Simulation summary

| formula | symmetry | case | theory | remark | result |
|---|---|---|---|---|---|
| 4H-silicon carbide | - | B_C-C_i complex | HSE06 | B_C–C_i(+3) has rearranged away from the named sites | total magnetic moment in charge state +3 0 Bohr magnetons |
| trirutile zinc tantalate | - | Al_Zn | r2SCAN with HSE06 band edges | - | N_unpaired (q = +1) 0.00; N_unpaired (q = 0) 1; N_unpaired (q = -1) 0.00 |
| Ni7PtSi8 (-1 1 1) | P-1 | outermost layer 2 Si, subsurface 2 Ni and Ni2Si2 | r²SCAN | - | direction-averaged surface stress (tensile positive) 1.9 N/m |
| Cu3Au-type Pt3Zn (1 1 0) | - | outermost layer a half layer of PtZn, subsurface 2 Pt | r²SCAN | - | specific surface energy 1.87 J/m^2 |